1. CaLaIn₄ intermetallic [Imm2]: PBEsol+SOC calculated energy gap 0.00 eV
2. FeRh₃Al₂ intermetallic [P4/mmm]: HSE06 lowest q = 0 optical phonon frequency ν_opt (minus sign if imaginary) 116.5 cm⁻¹
3. HfS₅SeSn₂ [Cm], uniaxial ε_[001] = -4.5%, ε_⊥ = 0: PET-MAD-S 1.6+D3(BJ) (machine-learned potential) lowest q = 0 optical phonon frequency ν_opt (minus sign if imaginary) 44.77 cm⁻¹
4. lutetium hafnium tantalum oxide LuHfTaO₆ [P4₂nm]: r²SCAN m_h* (harmonic average over directions) 3.060 m_0
5. lead titanium oxide Pb₂Ti₃O₈ [C2/m]: rSCAN (remark: doubtful: it includes the strain energy of another functional's geometry) heat of formation -2.75 eV/atom
6. Al₃AsP₂ [Imm2]: r²SCAN calculated minimum vertical band gap 1.922 eV
7. AgGa₂SbTe₂ [I4̄m2]: MS2 calculated energy gap 0.00 eV
8. Co2RuSi2 [Fmmm]: PBEsol average volume per atom 12.0 A^3/atom
9. indium vanadium oxide InVO₄ [F4̄3m], fixed InTaO₄ cell: HSE06 calculated minimum vertical band gap 4.544 eV
10. ZrCuAg intermetallic [I4mm]: r²SCAN calculated energy gap 0.00 eV
11. GeO₆Si₂ [Cm]: PBEsol mean clamped-ion dielectric constant 3.629, static refractive index n(0) averaged over directions 1.905
12. magnesium aluminum selenide MgAl₂Se₄ [I4̄2m]: rev-vdW-DF2 average volume per atom 25.1 A^3/atom
13. barium yttrium gold oxide Ba₂YAuO₆ [Fm3̄m]: PBEsol lowest q = 0 optical phonon frequency ν_opt (minus sign if imaginary) 27.43 cm⁻¹, mean clamped-ion dielectric constant 5.685, average lattice thermal conductivity at 300 K 3.865 W/(m K), isotopically pure lattice thermal conductivity κ_pure at 300 K, averaged over x, y and z 3.875 W/(m K), static refractive index n(0) averaged over directions 2.384, Δn (n_e − n_o) 0.000
14. magnesium scandium oxide Mg₂Sc₆O [Fm3̄m]: PBEsol+U average volume per atom 20.3 A^3/atom
15. Rb2K3AgO2Te [Pmm2]: AM05 calculated energy gap 1.51 eV
16. alpha-O₇V₂Zn₂: r2SCAN0 calculated minimum vertical band gap 5.185 eV